DFT results

Zr₂WCrMo₂ (C2/m) by PET-OMat-S (machine-learned potential) → cell volume per atom 17.7 Å³/atom
HfGe₄SiN₈ (R3m), C dopant on a N site (CN) (next to 1 Si), 1 in every 32 substituted by r²SCAN+D3(BJ)-ATM → total spin magnetic moment of the cell 1 μ_B, largest atomic spin magnetic moment 0.465 μ_B
inverse trirutile Cr₂WO₆, neutral W on the Cr site (WCr), 36-atom supercell, elemental reference states by GGA-PBEsol (remark: not the ground state) → formation energy 0.63 eV
Sr₂Ca₄La (112̄0) surface (P3m1), 7.8 Å slab by r²SCAN → DOS near EF (about ±0.2 eV) 1.429 states/eV per atom
Mo₂CoNi (100) surface (I4/mmm), 7.4 Å slab by GGA-PBEsol → net magnetic moment μ 0.05 μB per atom
Sc₄RuIr₃ (I4/mmm), neutral Ru on the Ir site (RuIr) (site 2 of 2), 32 atoms per supercell by r²SCAN → DOS near EF (about ±0.4 eV) 0.327 states/eV per atom
CoCl₃ (C2/m), Sn dopant on a Co site (SnCo), 1 in every 8 substituted by r²SCAN+rVV10 (remark: doubtful: the cells may be in different spin or electronic states, so their differences needn't come from the stated change) → ΔE_sub 1.28 eV
WRuNi2 (P4/mmm) by GGA-PBEsol → B0 293 GPa